Task: estimate the r2SCAN+rVV10 result for Ba2AgSe3 (Cmcm, no. 63).
Answer: absorption of a small sphere in water (400 to 700 nm) 2.0 μm²/μm³ and absorption of a small sphere in water (700 to 1350 nm) 16 μm²/μm³

Q: What does DFT (r2SCAN) give for AgAu7In2Sn2 (I4/mmm)?
A: The absorption of a small sphere in water (400 to 700 nm) is 16 μm²/μm³ and the absorption of a small sphere in water (700 to 1350 nm) is 2.0 μm²/μm³.

Q: What does DFT (r2SCAN) give for Mg2Pd3Cu (P4/mmm, no. 123)?
A: The absorption of a small sphere in water (400 to 700 nm) is 24 μm²/μm³ and the absorption of a small sphere in water (700 to 1350 nm) is 4.7 μm²/μm³.

Task: estimate the r2SCAN+rVV10 result for Y5PtTe4 (I4/mmm, no. 139).
Answer: absorption of a small sphere in water (400 to 700 nm) 13 μm²/μm³ and absorption of a small sphere in water (700 to 1350 nm) 16 μm²/μm³